formula	symmetry	case	theory	remark	result
Ag8P	I4/mmm	neutral P self-interstitial, 27-atom simulation cell, Ag-rich chemical potentials	DFT-HSE06	doubtful: it includes the strain energy of another functional's geometry	E_f 0.0 eV
B3PAsSb(0 1 0) surface	Cm	8.5-Å-thick slab	DFT-PBEsol	-	calculated band-gap energy 0.4 eV
Y4CBi2	Fmmm	-	MACE-MPA-0 (machine-learned potential)	-	average volume per atom 27 Å3/atom
KLi2LuSb2(11-20) surface	P-3m1	4.6-Å-thick slab	DFT-HSE06	-	calculated minimum direct band gap 1.516 eV